Computed values

According to DFT-r2SCAN, Sr2ZnO3 [Immm] (in the Ca2ZnO3 lattice) has a theoretical band gap of 3.67 eV. At the HISS level, Ag4Al3 [Immm] (-1% biaxial strain parallel to (001)) shows a DOS near EF (about ±0.2 eV) of 0.209 states/eV per atom, a strain energy of 1.494 meV atom⁻¹ and a mean in-plane normal stress in the tension-positive convention of -1.548 GPa. According to DFT-HSE06, ZrMo2N3 [P4/mmm] (remark: doubtful: it includes the strain energy of another functional's geometry) has an E_f of -0.57 eV/atom. At the DD-r2SCANH level, lanthanum yttrium oxide [P-3m1] shows a theoretical band gap of 6.27 eV. According to r2SCAN+D3(BJ)-ATM, Sr3Ca5N4F4 [Cm] (remark: doubtful: it includes the strain energy of another functional's geometry) has an enthalpy of mixing ΔH_mix from the Fd-3m end members Sr2NF and Ca2NF of 23.74 meV atom⁻¹. At the DFT-PBEsol level, strontium orthoplumbate [I4/mmm] shows a softest optical mode frequency at q = 0 (negative if unstable) of -71.30 cm-1, an average high-frequency dielectric constant of 4.679 and a zero-frequency electronic refractive index (directional average) of 2.163. At the DFT-HSE06 level, Os3As2 [P-3m1] (remark: without LO-TO splitting) shows an ω_max(Γ) of 289 cm-1. According to DFT-HSE06, Rb2CuAuC4 [Pmmm] (0.5 GPa) (remark: without LO-TO splitting) has an ω_max(Γ) of 2088 cm-1.